Compound  Space group  Case  Functional  Remark  ²⁹Si isotropic hyperfine coupling constant [MHz]  Axial component b of the ²⁹Si hyperfine tensor (A∥ = a + 2b) [MHz]
4H-SiC  P6_3mc, No. 186  O–H defect pair (O_i–H_i), 4H polytype, charge 0, spin 1/2, about C1 symmetry, nucleus: Si with 3 C at 1.83 to 1.89 Å and 1 O at 1.87 Å, with the most spin  r2SCAN on HSE06 geometries  this charge is never the stable one; the isotropic part lacks core polarization  -48.6  -25.2